First-principles data

K2CdZnP2 [P-6m2] / r2SCAN / harmonic average of the effective mass of holes over crystal directions 0.187 m₀
Cu3In2GaO6 [C2/m] / SG4 (remark: doubtful) / harmonic average of the effective mass of holes over crystal directions 6.301 m₀
Sr₅Ca₃N₄Se [#8] / r²SCAN+D3(BJ)-ATM / harmonic average of the effective mass of holes over crystal directions 0.653 m₀
Ga₄Se₅S [#8] / r2SCAN (remark: doubtful) / harmonic average of the effective mass of holes over crystal directions 0.875 m₀